Simulation summary

r2SCAN+D3(BJ) run on rhombohedral Hf1 Te2 [R3̄m] finished: computed electronic band gap = 0.00 eV
HSE run on rhombohedral As1 Au1 Sr2 [R3m] finished: computed electronic band gap = 0.76 eV